Simulation summary

rhombohedral Bi2Te3 (R-3m), Ta on Bi's site by r2SCAN+rVV10 with HSE06 band edges (remark: a further charge may be stable; this method missed its lab check) → highest stable charge 2 e, lowest stable charge 0.00 e
a-In–Ga–Zn–O with cation ratio In:Ga:Zn = 3:1:1, O atom (bonded to 2 In and 1 Ga at 1.96 to 2.07 Å), no defects, quench #5 by LAK on r2SCAN geometries (remark: such values missed their lab check; a learned potential made the glass) → quadrupole coupling C_Q of ¹⁷O 4.59 MHz
amorphous-phase HfAl2O5, reaction Al-O + HCl → Al-Cl + H-O of one molecule with one Al-O bond, single reaction site chosen for low E_TS and low E_product, 1.8 Å bond, first shell of attacked Al: 4 O, of leaving O: 3 Al, θ at O = 120° and 131° relative to the bond by PBE0-D3(BJ) on r2SCAN+rVV10 geometries (remark: the same calculation in r2SCAN+rVV10 missed its lab check on reaction energies; a learned potential made the glass; other bonds change too; the search is unsure in glasses with a metal; the molecule falls apart with no barrier; includes a lasting rearrangement of the glass) → reaction energy (from the free gas and the empty glass, negative if favourable) -0.59 eV
reaction Ru(hfac)2(CO)2* → Ru(hfac)(CO)2* + hfac* on Ru(0001) precovered with 15.7 Zn per nm², 1.59 nm² cell, hfac: hexafluoroacetylacetonate by harmonic transition-state theory on r2SCAN+rVV10//rev-vdW-DF2 (remark: the same calculation in rev-vdW-DF2 missed its lab check on clean surfaces' barriers; DFT didn't follow the whole path; may be too fast, as any rise to the separated fragments isn't counted) → log10 of the forward rate constant in s⁻¹ (200 °C) 3.3, log10 of the forward rate constant in s⁻¹ (300 °C) 5.1, log10 of the forward rate constant in s⁻¹ (400 °C) 6.3, log10 of the reaction probability per collision from the gas (300 °C) -8.3